Computed values

With r²SCAN+rVV10, we obtain for Fm-3m Al(100) on Cmcm Ta3N5(023) a shortest interatomic distance across the interface of 1.82 Å and an interface dipole potential step ΔV of -0.32 eV.